Simulation summary

| compound | symmetry | method | electron effective mass [m_e] |
|---|---|---|---|
| CaSr₃O₁₂ | C2, #5 | r²SCAN | 1.40 |